Bi₂Ge₃S₃Te₃ [R3m] | r2SCAN+rVV10 | DOS near EF (about ±0.4 eV): 0.240 states/eV per atom
Sc₆IrCo₅ [Cmmm], +3% [001] uniaxial strain | HSE06 | DOS near EF (about ±0.4 eV): 0.324 states/eV per atom | spin polarisation in the vicinity of the Fermi level: -5.11 % | highest spin moment of any atom: 1.381 μ_B
TiSn₃S₄Se₄ [Pm], -1.5% [010] uniaxial strain | rev-vdW-DF2 | DOS near EF (about ±0.4 eV): 0.231 states/eV per atom | strain energy: 1.614 meV atom⁻¹ | uniaxial stress (+ tensile, − compressive): -1.398 GPa
V₂SnPt₂S₁₀ [Cm] | rVV10 | DOS near EF (about ±0.4 eV): 0.397 states/eV per atom | spin polarisation in the vicinity of the Fermi level: 46.93 % | highest spin moment of any atom: 1.060 μ_B
C₁₂H₁₂Br₂Cl₂AuN₂ [P1̄], +2.4% axial strain along [100] at fixed cross-section | r2SCAN+rVV10 | DOS near EF (about ±0.4 eV): 0.091 states/eV per atom | strain energy: 0.414 meV atom⁻¹ | uniaxial stress (+ tensile, − compressive): 0.432 GPa
Ba₃Nb₂SnO₉ [P3̄m1], (101̄0)-plane biaxial strain: +2% | PBEsol | DOS near EF (about ±0.4 eV): 0.289 states/eV per atom | strain energy: 9.674 meV atom⁻¹ | average in-plane normal stress (+ tensile, − compressive): 5.780 GPa
Sn₃PtNi₁₂ [P4/mmm] | PBEsol | DOS near EF (about ±0.4 eV): 1.155 states/eV per atom | spin polarisation in the vicinity of the Fermi level: -9.38 % | highest spin moment of any atom: 0.234 μ_B
MnFePtCo [Imm2], -3.6% [100] uniaxial strain | BEEF-vdW | DOS near EF (about ±0.4 eV): 1.249 states/eV per atom | highest spin moment of any atom: 2.706 μ_B
NbMoAs4 [P2/m], +2.25% shear strain between [010] and [001] | OFR2 | DOS near EF (about ±0.4 eV): 0.361 states/eV per atom
Rh2AgGe [P4/mmm], P4/mmm order with 33% unlike pairs | SCAN+rVV10 | DOS near EF (about ±0.4 eV): 0.460 states/eV per atom
In5AlP2As4 [P4mm] | HSE06 | DOS near EF (about ±0.4 eV): 0.353 states/eV per atom
Pd9AgBi2 [P4/mmm], at 6 GPa | r²SCAN | DOS near EF (about ±0.4 eV): 0.578 states/eV per atom
Mg₃IrO₆ [R3̄], (0001)-plane biaxial strain: -1% | PBEsol | DOS near EF (about ±0.4 eV): 0.616 states/eV per atom | strain energy: 1.683 meV atom⁻¹ | average in-plane normal stress (+ tensile, − compressive): -2.317 GPa
CaZn₇O₁₂ [Im3̄], (001)-plane biaxial strain: +3% | vdW-DF2 | DOS near EF (about ±0.4 eV): 0.879 states/eV per atom
Mg₂Ga [P6̄2c], under 8 GPa | HSE06 | DOS near EF (about ±0.4 eV): 0.221 states/eV per atom
Cr3FeCo4 [P2/m] | PBEsol | DOS near EF (about ±0.4 eV): 1.075 states/eV per atom | ΔE vs. Fmm2 order: 6.477 meV atom⁻¹
IrGa [Pnma] | r²SCAN | DOS near EF (about ±0.4 eV): 0.583 states/eV per atom | Hill shear modulus: 44.49 GPa | Young's modulus (Voigt–Reuss–Hill average): 121.7 GPa | Poisson's ratio (Voigt–Reuss–Hill average): 0.368 | polycrystalline longitudinal elastic wave velocity vl: 3.846 km/s | S-wave velocity of the polycrystalline material: 1.757 km/s
VSn₂PtS₈ [P2/m], -3.6% [100] uniaxial strain | OFR2 | DOS near EF (about ±0.4 eV): 0.297 states/eV per atom | spin polarisation in the vicinity of the Fermi level: 55.78 % | highest spin moment of any atom: 1.152 μ_B
Li7Nb12N24 [P-1] | PBEsol | DOS near EF (about ±0.4 eV): 0.168 states/eV per atom | Hill shear modulus: 43.02 GPa | Young's modulus (Voigt–Reuss–Hill average): 111.5 GPa | Poisson's ratio (Voigt–Reuss–Hill average): 0.295 | polycrystalline longitudinal elastic wave velocity vl: 5.505 km/s | S-wave velocity of the polycrystalline material: 2.966 km/s
Hf₄NbS₈Te₂ [P3m1], +2% axial strain along [112̄0] at fixed cross-section | r2SCAN+rVV10 | DOS near EF (about ±0.4 eV): 0.290 states/eV per atom | strain energy: 3.572 meV atom⁻¹ | uniaxial stress (+ tensile, − compressive): 2.474 GPa
CoRuAg₁₄ [Cmmm] | HSE12s | DOS near EF (about ±0.4 eV): 0.250 states/eV per atom | spin polarisation in the vicinity of the Fermi level: -3.36 % | highest spin moment of any atom: 2.021 μ_B
Y5O7 [C2/m], +1.5% uniaxial strain along [010] | r²SCAN | DOS near EF (about ±0.4 eV): 0.139 states/eV per atom | strain energy: 2.364 meV atom⁻¹ | uniaxial stress (+ tensile, − compressive): 3.703 GPa
TiNb₃S₄Se₄ [P3m1], under 4.5 GPa | r2SCAN+D3(BJ)-ATM | DOS near EF (about ±0.4 eV): 0.364 states/eV per atom | spin polarisation in the vicinity of the Fermi level: -31.54 % | highest spin moment of any atom: 0.514 μ_B
Ti2Si2O7 [C2/m], +2.25% uniaxial strain along [010], other dimensions held | vdW-DF | DOS near EF (about ±0.4 eV): 0.442 states/eV per atom | spin polarisation in the vicinity of the Fermi level: 89.08 % | highest spin moment of any atom: 0.911 μ_B